Calculated properties

We ran PET-OMat-S (machine-learned potential) on L10 FeNi (110) (slab thickness = 5.2 Å) and found that its surface energy is 2.49 J/m².